First-principles data

TiVCrMn(110) (P4mm), 10.2 Å film | r2SCAN | average nearest-neighbor distance ⟨d_NN⟩ 2.437 angstrom